{"formula": "W2MoSiC4", "sg": "P3m1", "xc": "hybrid DFT (HSE06)", "density of states within about 0.2 eV of the Fermi level [states/eV per atom]": 0.325}
{"formula": "ZrNb3C2N2", "sg": "P4/mmm", "xc": "rev-vdW-DF2", "density of states within about 0.2 eV of the Fermi level [states/eV per atom]": 0.393}
{"formula": "Mo2Ru", "sg": "P-3m1", "xc": "DFT (PBEsol)", "density of states within about 0.2 eV of the Fermi level [states/eV per atom]": 1.220}
{"formula": "Cr2Mn3Al", "sg": "P4/mmm", "case": "+3% biaxial strain in the (001) plane", "xc": "hybrid DFT (HSE06)", "density of states within about 0.2 eV of the Fermi level [states/eV per atom]": 0.177, "energy relative to the unstrained cell [meV/atom]": 35.72, "mean in-plane stress, positive in tension [GPa]": 16.45}